Computed values

According to r2SCAN + transition-state theory with a kT/h prefactor, a threefold-coordinated Si atom bonded to two Ge and one Si close to the interface between a HfO2/SiO2 bilayer and Si0.75Ge0.25(001) epitaxially strained to Si (0.6 Å into the Si0.75Ge0.25 from interface 4, the lower (001) face of Si0.75Ge0.25 against SiO2, total charge +1, reaction: Si-H → H in one of that atom's back bonds) (remark: one path at one site in one model; a carrier stays in the bands, so the reacting atoms have another charge; the same calculation in HSE06 missed its lab check) has a log₁₀ of the forward reaction rate (s⁻¹) including zero-point energy at 125 °C of -5.1, a log₁₀ of the forward reaction rate (s⁻¹) including zero-point energy at 400 °C of 2.5, a log10 of the ZPE-corrected reverse rate constant in s⁻¹ at 125 °C of 10.3 and a log10 of the ZPE-corrected reverse rate constant in s⁻¹ at 400 °C of 11.6.
At the optB88-vdW//rev-vdW-DF2 level, iodine adatom on Si-terminated NbSi2(10-12) bearing 9.8 preadsorbed Si atoms per square nanometre (slab cell with a surface area of 1.53 nm²) (remark: the same calculation in rev-vdW-DF2 missed its lab check on clean surfaces) shows an adsorption energy E_ads (negative = bound) of -2.62 eV and a ΔΔE_ads vs. clean surface (positive = weaker binding) of 0.15 eV.
According to HSE06-D3(BJ)//r2SCAN+rVV10, the reaction H2Se(g) → SeH* + H* (dissociative adsorption) at neighbouring atoms of two dimers in one row (bare Si and bare Si) on otherwise H-covered Si(001)-2×1 (2.36 nm² cell) (remark: not checked against measurements) has an E_ads before reaction (negative = bound) of -0.81 eV and a product energy referenced to the separated reactants of -3.06 eV.
According to r2SCAN+rVV10, the initially bare bixbyite Y2O3(111) surface at an adsorbed HBr coverage of 9.3 nm⁻² (1.94 nm² slab cell) (remark: a rebuilt layer, which a real surface needn't reach) has an avg. Bader partial charge, added H on 1 O of 0.59 e and a mean H-O bond length for added hydrogen bonded to 1 O of 0.987 Å.